Simulation summary

Compound, Space group, System, Theory, Remark, Result
GB diffusion of Mg in the Σ5 (210)[001] symmetric tilt GB of fcc Al, -, -, r²SCAN, this method missed its lab check, E_segr vs the solute in its ground-state site in bulk Al (<0 = bound) -0.42 eV
gaseous YCp2(SH)⁻, -, "doublet, anion of: bis(cyclopentadienyl)(sulfanyl)yttrium", ωB97X-D3(BJ), -, minimum center–ligand bond length r(Y–C) 2.614 angstrom; longest centre–ligand distance r_max(Y–C) 2.670 angstrom; internuclear separation R(Y–S) 2.651 angstrom; Cp(centroid)–Y–Cp(centroid) angle 131 degrees; ∠(Cp–Y–S)_min 107 degrees; largest Cp(centroid)–Y–S angle 111 degrees
freestanding GeO2 thin film with (110) surfaces and 4 cation layers derived from the orthorhombic α-PbO2-type structure (Pbcn), -, "hkl in the 4.3 × 5.3 × 4.8 Å cell setting, 2 H2O/33 Å² adsorbed on each face", r2SCAN+rVV10, not checked against measurements, "cation interlayer relaxation Δd_1,2 vs. bulk (counted from the surface inward, top and bottom averaged) 0.1 %; cation interlayer relaxation Δd_2,3 vs. bulk (counted from the surface inward, top and bottom averaged) 0.0 %"
β-Si3N4(0001) with 6.0 Cl and 6.0 NH per nm², -, "band of the antisymmetric Si-N stretch of NH bonded to two Si (mixed with the bend of NH bonded to two Si; 9 modes per cell), simulation cell of 1.5 nm²", r2SCAN+rVV10, not checked against measurements, IR band intensity per simulation cell (electric field along the surface normal) 12 km/mol
amorphous In-Ga mixed oxide with a molar In-to-Ga ratio of 1:2, -, "Ga atom (bonded to 5 O; 2.89 Å from the defect) at interstitial H (charge +1; as a hydroxyl; nearest metals Ga at 2.5 Å, Ga at 2.6 Å, Ga at 2.8 Å, Ga at 2.9 Å and In at 3.1 Å)", LAK on r2SCAN geometries, such values missed their lab check; a learned potential made the glass; includes a lasting rearrangement of the glass, ⁷¹Ga quadrupole coupling constant (C_Q) 11.2 MHz
perovskite BaTiO3 with 2 La for Ba and 2 Sc for Ti in 8 formula units, -, "one quasi-random cell, stress-free, space group Cm, pseudocubic axes a ≤ b ≤ c, single domain at 0 K and fixed strain", LDA, "the same calculation in r2SCAN+rVV10 missed its lab check; the cell is polar, so this may be a frozen ferroelectric's response", orientationally averaged static dielectric constant 79.4; static dielectric tensor component ε_aa 128; static permittivity in the b direction 55.4; static k value in the c direction 55.4
"thermal (non-plasma) ALD of TiSi2 on the Si/Ti-terminated C54-TiSi2(131) surface (lattice axes a < b < c), Ti(C6H6)2 first, then Si2Cl6, then H2", -, "doses: 10 Pa for 2 s then 100 Pa for 10 s then 100 Pa for 10 s, with 5 s purges", a mean-field microkinetic model on rev-vdW-DF2 (worse than guessing on published processes), "this model missed its lab check; the model has no sink for the precursor's carbon, so any that stays limits growth; no growth of TiSi2, with solid TiC favoured; that may be false, as this functional puts deposition too far uphill", net number of Si atoms deposited per unit area per cycle at 100 °C 0.00 atoms/nm²; net number of Ti atoms deposited per unit area per cycle at 100 °C 0.00 atoms/nm²; net number of Si atoms deposited per unit area per cycle at 200 °C 0.0058 atoms/nm²; net number of Ti atoms deposited per unit area per cycle at 200 °C 0.00 atoms/nm²
(-111)-oriented monoclinic ZrO2 after surface hydroxylation (4.5 × 10¹⁴ OH/cm² in bridging sites), -, "C atom (bonded to 3 H and C; one of 2 alike) of intact adsorbed Hf(MeCp)2Me(OMe), at a coverage of 0.75/nm²", PBEsol ΔSCF on r2SCAN+rVV10 geometries, "its lab check passed, but had no case like this", binding energy E_b of the carbon 1s level with respect to the vacuum level of the surface without adsorbates (calibrated to one measured line) 289.73 eV
"Al,V-codoped polar orthorhombic HfO2 (Pca2₁) with 6.25% Al and 6.25% V on the cation sites", -, "σ = 0, one Hf28Al2V2O64 SQS supercell, coherent polarization reversal with polar/spacer layer exchange", PBEsol, not checked against measurements, "transition-state energy for polarization switching, relative to the initial polar state 21.5 meV per formula unit; energy of the polarization-reversed state with respect to the starting state, for a fixed dopant arrangement -8.3 meV per formula unit; half the switched polarization along c 38.1 μC cm⁻²"
zircon (ZrSiO4), -, "zirconium-site yttrium paired with zirconium-site yttrium, charge -1, spin 1/2, about Cs symmetry, nucleus: Y with 8 O at 2.22 to 2.47 Å, part of the defect, 2.47 Å from the atom with the most spin", PBEsol on HSE06 geometries, the isotropic part lacks core polarization, A_iso(⁸⁹Y) 2.09 MHz; A_dip(⁸⁹Y) (A∥ = A_iso + 2A_dip) 0.08 MHz
bare monoclinic HfO2(001), -, "surface Hf atom (bonded to 4 O, and to Cl of the adsorbate; 0.9 Å below the adsorbate-free surface's top heavy atom) beside intact adsorbed SiMe3Cl, coverage 0.95 per nm²", r2SCAN ΔSCF on r2SCAN+rVV10 geometries, "its lab check passed, but had no case like this; the surface is metastable, as it has a lower form; at best metastable, as a reacted form is lower; a bond of the surface opens; less sure for a transition metal in a compound", "XPS chemical shift of Hf 4f7/2 from the substrate component 0.26 eV; Hf 4f7/2 CLS in the initial-state approximation, relative to the substrate peak 0.08 eV; final-state component of the Hf 4f7/2 CLS (referenced to the substrate line) 0.18 eV"
bixbyite yttrium oxide, -, "yttrium-site vanadium, Y site with O coordination number 6 and average bond distance 2.28 Å, supercell moment 1 μB for charge +1, 2 μB for charge 0", HSE06, the host also self-traps holes; such energies were too low in their lab check, "vertical photoluminescence energy for hole capture at charge 0 1.40 eV; vertical valence-band-to-defect transition energy, initial charge +1 3.80 eV"
amorphous In-Ga mixed oxide with a molar In-to-Ga ratio of 1:1, -, "O atom (bonded to 3 In; 3.08 Å from the defect) at an O vacancy holding two H (charge 0; as two H on metals; the missing O was bonded to 2 In and 1 Ga; nearest metals Ga at 1.7 Å, In at 2.2 Å, In at 2.2 Å, In at 3.6 Å and Ga at 3.7 Å)", r²SCAN, such values missed their lab check; a learned potential made the glass, NQCC C_Q for ¹⁷O 5.86 MHz; η (EFG) 0.34
HfZrO4, Pc, "La on Hf's site next to N on O's site, polar orthorhombic phase, Hf and Zr in alternate (001) planes, charge +2, on the O site with 2 Hf at 2.12 to 2.24 Å and 2 Zr at 2.15 to 2.26 Å, atom: N with 2 O at 1.44 to 1.45 Å, 1 Hf at 2.13 Å, 1 Zr at 2.24 Å and 1 La at 2.77 Å, part of the defect", r²SCAN, -, QTAIM atomic charge of N in the ground state -0.24 e
amorphous SiO2 with 4.1 OH per nm², -, "band of the O-H stretch of hydrogen-bonded OH bonded to Si (the highest in wavenumber of 3 such; one mode per cell) at the reacting site after the step O-H* + SiMe3(NEt2) → O-SiMe2(NEt2)* + CH4, 1.5 nm² cell", rev-vdW-DF2, "not checked against measurements; one small patch, and a learned potential made the glass; the product may have lower forms", IR band intensity per simulation cell (electric field along the surface normal) 12 km/mol
gaseous BMe2(hfac), -, name: (hexafluoroacetylacetonato)dimethylborane, G0W0@ωB97X-D3(BJ)//ωB97X-D3(BJ), -, "electron binding energy of occupied level 13, numbered downward from the highest with degenerate levels taken together 16.9 eV; electron binding energy of occupied level 14, numbered downward from the highest with degenerate levels taken together 17.3 eV; electron binding energy of occupied level 15, numbered downward from the highest with degenerate levels taken together 17.5 eV; electron binding energy of occupied level 16, numbered downward from the highest with degenerate levels taken together 17.8 eV; electron binding energy of occupied level 17, numbered downward from the highest with degenerate levels taken together 18.5 eV; electron binding energy of occupied level 18, numbered downward from the highest with degenerate levels taken together 19.3 eV"
"step SiF2N(CH3)2* → N(CH3)2* + SiF2* on the tetragonal polymorph of MoSi2, (110) facet, Mo/Si-terminated", -, -, rev-vdW-DF2, this method missed its lab check, activation barrier relative to the adsorbed reactant 0.94 eV
InGaZnO4 in non-crystalline form, -, "reaction In-O + H2S → In-SH + H-O of one molecule with one In-O bond, mean of representative bonds, n = 3", r2SCAN on r2SCAN+rVV10 geometries, the same calculation in r2SCAN+rVV10 missed its lab check on reaction energies; a learned potential made the glass; the search is unsure in glasses with a metal; many such bonds gave no path; at some sites the attacked bond doesn't fully break, overall reaction energy from the free gas molecule and guest-free glass to the product (negative if downhill) 2.54 eV
(2×1)-reconstructed Si0.5Ge0.5(001) surface terminated with hydrogen except at the reaction site, -, "band of the antisymmetric Ge-H stretch of GeH3 bonded to Si (4 modes per cell) at the reacting site after the step Ge2H6(g) → GeH3* + GeH3* (at the two atoms of one dimer (bare Si and bare Si)), simulation cell of 2.5 nm²", rev-vdW-DF2, not checked against measurements; the product may have lower forms, IR band intensity per simulation cell (electric field along the surface normal) 19 km/mol
"SiH2Cl on δ-Ni2Si(100) in the b < a < c setting, Ni-terminated, precovered with Si (13.4 nm⁻²)", -, A = 1.05 nm², RPBE//rev-vdW-DF2, the same calculation in rev-vdW-DF2 missed its lab check on clean surfaces; the surface itself rearranges, "reaction energy to form it from the gases SiH4, HCl and H2 -1.18 eV; shift in adsorption energy vs. the clean surface (positive if weaker) 0.76 eV"
4H-silicon carbide, -, "silicon-site magnesium paired with a silicon antisite on the carbon site, carbon and silicon sites both quasi-cubic, net magnetic moments of 2 and 1 μB for charge states +2 and +1 respectively, charge state +1 in a metastable configuration", DD-r2SCAN, one charge is never the lowest (negative U); it has rearranged away from the named sites, trap level E_t − E_v (2+/+) 2.20 eV; trap depth E_c − E_t (2+/+) 1.31 eV
amorphous In2O3, -, "In atom (neighbours O at 2.07, 2.12, 2.16, 2.27, 2.27 and 2.30 Å; nearest metal In at 3.09 Å; 2.69 Å from the defect) at interstitial H (charge +1; as a hydroxyl; nearest metals In at 2.4 Å, In at 2.4 Å, In at 2.5 Å, In at 2.7 Å and In at 3.5 Å)", HSE06 ΔSCF on r2SCAN geometries, "not checked against measurements; a learned potential made the glass; the structure isn't a minimum in HSE06; without the cell's charged background, about 0.2 eV higher per unit of positive charge", "E_B(In 3d) − ⟨E_B(In 3d, defect-free film)⟩ 0.14 eV"
amorphous In-Zn mixed oxide with a molar In-to-Zn ratio of 2:1, -, "In atom (bonded to 6 O; 3.61 Å from the defect) at an O vacancy (charge +2; the missing O was bonded to 3 In; nearest metals In at 2.3 Å, In at 2.7 Å, In at 2.8 Å, Zn at 2.9 Å and Zn at 3.0 Å)", HSE06 on r2SCAN geometries, "such values missed their lab check, which had only other elements; a learned potential made the glass; includes a lasting rearrangement of the glass", ¹¹⁵In quadrupolar coupling constant C_Q 310 MHz
amorphous Ga-Zn oxide (Ga:Zn = 2:1), -, O atom (of those within 4 Å) whose 1s level changes most at an O vacancy (charge 0), r2SCAN with half a core hole, such values missed their lab check; a learned potential made the glass; some sites include a lasting rearrangement of the glass, "32-site average of the O K-shell photoabsorption threshold E_th (0.25 Mb crossing, 1 eV smearing, calibrated to the experimental ZnO peak position) 532.31 eV; 32-site minimum of the O K-shell photoabsorption threshold E_th (0.25 Mb crossing, 1 eV smearing, calibrated to the experimental ZnO peak position) 531.16 eV; max E_onset of the O K edge (32 sites, σ_abs = 0.25 Mb, broadening 1 eV, aligned to exp. ZnO peak) 533.13 eV; site-to-site variation in the oxygen K-edge onset (1σ, 32 sites) 0.50 eV; mean O K-edge onset energy of the 11 sites coordinated by 2 Ga and 1 Zn (at a cross section of 0.25 Mb, 1 eV broadening, aligned to the experimental ZnO peak) 532.20 eV; onset energy E_onset of the O K absorption edge at 0.25 Mb (average of the 13 sites with a first coordination shell of 3 Ga, 1 eV broadening, calibrated against the measured ZnO peak) 532.57 eV"